Calculated properties

| crystal | symmetry | system | functional | computed band gap Eg [eV] |
|---|---|---|---|---|
| ordered Sn0.25Si0.75O2 | Immm, #71 | -2% biaxial strain in the (001) plane | PBE+D3 | 3.6 |
| AuBiCl4 | Cmmm | at 1.5 GPa | HSE06@PBE | 1.9 |